First-principles data

## Fe4CoPtSi2 in No. 115
r²SCAN + SOC results
orbital moments (spins along c, Si): -0.004 μB
orbital moments (spins along a, Si): -0.004 μB

## Nb3Cr2Mn7 in No. 166
r²SCAN + SOC results
orbital moments (spins along c, Cr): -0.015 μB
orbital moments (spins along a, Cr): -0.015 μB

## Ti2CoPt in No. 123
r²SCAN + SOC results
orbital moments (spins along [110], Ti): 0.005 μB
orbital moments (spins along [110], Co): 0.044 μB
orbital moments (spins along [110], Pt): 0.026 μB

## Ti3VTe8 in No. 166
r²SCAN + SOC results
orbital moments (spins along [110], V): -0.028 μB

## CsMnIn2Cl5 in No. 140
r²SCAN + SOC results
orbital moments (spins along c, Mn): 0.005 μB
orbital moments (spins along a, Mn): 0.006 μB

## VFeAlC in No. 164
r²SCAN + SOC results
orbital moments (spins along c, V): -0.002 μB
orbital moments (spins along c, Fe): 0.011 μB
orbital moments (spins along a, V): 0.000 μB
orbital moments (spins along a, Fe): 0.018 μB

## ScMnPd6 in No. 123
r²SCAN + SOC results
orbital moments (spins along c, Mn): 0.012 μB
orbital moments (spins along a, Mn): 0.013 μB

## Fe2NiB in No. 62
r²SCAN + SOC results
orbital moments (spins along c, Fe): 0.044 μB
orbital moments (spins along c, B): -0.002 μB
orbital moments (spins along a, Fe): 0.046 μB
orbital moments (spins along a, B): -0.001 μB

## RhPd2Pt2 in No. 166
r²SCAN + SOC results
orbital moments (spins along c, Rh): 0.071 μB
orbital moments (spins along c, Pd): 0.038 μB
orbital moments (spins along c, Pt): 0.077 μB
orbital moments (spins along a, Rh): 0.034 μB
orbital moments (spins along a, Pd): 0.021 μB
orbital moments (spins along a, Pt): 0.107 μB

## Ta5VMn4 in P4/mmm
r²SCAN + SOC results
orbital moments (spins along c, V): -0.070 μB
orbital moments (spins along a, V): -0.058 μB

## VCrB4 in No. 71
r²SCAN + SOC results
orbital moments (spins along a, Cr): -0.018 μB
orbital moments (spins along b, Cr): -0.019 μB

## TiAu4 in I4/m
r²SCAN + SOC results
orbital moments (spins along c, Ti): 0.036 μB
orbital moments (spins along a, Ti): 0.056 μB

## NiPt2Cu in P4/mmm
r²SCAN + SOC results
orbital moments (spins along c, Ni): 0.051 μB
orbital moments (spins along c, Pt): 0.050 μB
orbital moments (spins along [110], Ni): 0.005 μB
orbital moments (spins along [110], Pt): 0.073 μB

## V5Ru2Rh in No. 139
r²SCAN + SOC results
orbital moments (spins along c, Ru): 0.014 μB
orbital moments (spins along c, Rh): 0.004 μB
orbital moments (spins along a, Ru): 0.014 μB
orbital moments (spins along a, Rh): 0.006 μB

## Ca2LaNi8Pt in R-3m
r²SCAN + SOC results
orbital moments (spins along a, La): -0.007 μB

## La2FeCoSi2 in No. 115
r²SCAN + SOC results
orbital moments (spins along c, Fe): 0.032 μB
orbital moments (spins along c, Co): 0.048 μB
orbital moments (spins along a, Fe): 0.045 μB
orbital moments (spins along a, Co): 0.044 μB

## Ti6MnAl2 in No. 189
r²SCAN + SOC results
orbital moments (spins along c, Mn): 0.009 μB
orbital moments (spins along [210], Mn): 0.006 μB

## Li4CrOsO6 in No. 5
r²SCAN + SOC results
orbital moments (spins along [104], Cr): -0.022 μB
orbital moments (spins along [104], Os): -0.078 μB
orbital moments (spins along b, Os): -0.067 μB

## Lu2MnO2Se2 in P-4m2
r²SCAN + SOC results
orbital moments (spins along c, Mn): 0.013 μB
orbital moments (spins along a, Mn): 0.017 μB

## Ag2MnCr2S6 in No. 12
r²SCAN + SOC results
orbital moments (spins along b, Cr): -0.019 μB
orbital moments (spins along [1 0 −0.05], Cr): -0.017 μB

## YFe2Co2 in No. 139
r²SCAN + SOC results
orbital moments (spins along c, Y): -0.008 μB
orbital moments (spins along c, Fe): 0.055 μB
orbital moments (spins along a, Y): -0.010 μB
orbital moments (spins along a, Fe): 0.050 μB

## CrNiP2 in Pmc21
r²SCAN + SOC results
orbital moments (spins along a, Cr): 0.003 μB
orbital moments (spins along c, Cr): -0.008 μB

## YSc2Ni9 in R-3m
r²SCAN + SOC results
orbital moments (spins along c, Y): -0.004 μB

## Co4NiRh2Pt2 in No. 12
r²SCAN + SOC results
orbital moments (spins along b, Rh): 0.055 μB
orbital moments (spins along b, Pt): 0.102 μB
orbital moments (spins along [−0.95 0 1], Ni): 0.039 μB
orbital moments (spins along [−0.95 0 1], Rh): 0.049 μB
orbital moments (spins along [−0.95 0 1], Pt): 0.102 μB